Formula & Space group & System & Theory & Average outward displacement of the defect's nearest neighbors [Å] & max. displacement of host atoms [Å] \\
\hline
Nb₂W₃MoC₆ & Pmm2, #25 & V_C× defect (site 3 of 6), simulation box of 48 atoms & DFT (r2SCAN) & 0.025 & 0.053 \\
La2NTe & Cccm & neutral Te vacancy, 32-atom cell & DFT (r2SCAN) & -0.023 & 0.199 \\
Cd₃ZnSe₂Te₂ & R3m, #160 & V_Cd× defect (next to 3 Se and 1 Te), simulation box of 32 atoms & DFT (r2SCAN) & -0.149 & 0.197 \\
CaHfCu4Al2 & P-6m2 & neutral Hf vacancy, 32-atom cell & DFT (r2SCAN) & -0.094 & 0.692 \\
Fe₆CoGe & P4/mmm, #123 & Ge_Co× defect, simulation box of 32 atoms & DFT-PBEsol & 0.036 & 0.038 \\
Sc₅AlN₆ & Pmmm, #47 & V_Al× defect, simulation box of 48 atoms & DFT (r2SCAN) & 0.207 & 0.273 \\
ordered Sn₀.₄Si₀.₆ & I4̄m2, #119 & Sn_Si× defect (site 2 of 3), simulation box of 30 atoms & DFT (r2SCAN) & 0.166 & 0.181 \\
CePdSb₂ & P4/nmm, #129 & Pd_Sb× defect (8-fold site), simulation box of 32 atoms & DFT (r2SCAN) & -0.104 & 0.234 \\
In₃GaN₂As₂ & Amm2, #38 & V_As× defect, simulation box of 32 atoms & DFT (r2SCAN) & -0.267 & 0.435 \\
Ba₂IrCu & R3m, #160 & Cu_Ir× defect, simulation box of 28 atoms & DFT (r2SCAN) & -0.021 & 0.090 \\
SnPt₂S₂Se₄ & P3m1, #156 & S_Pt× defect (next to 6 Se), simulation box of 36 atoms & r2SCAN+D3(BJ) & 0.076 & 0.102 \\
Ni₂CuAl₂ & R3m, #160 & V_Cu× defect, simulation box of 35 atoms & DFT (r2SCAN) & -0.005 & 0.026 \\